First-principles data

crystal & symmetry & system & functional & volume [Å³/atom] \\
\hline
LaMn2NbO6 & #7 & - & PBE+U & 12.8 \\
CaPbZr2O6 & Pmm2 & at 2.5 GPa & GGA-PBE & 14.4 \\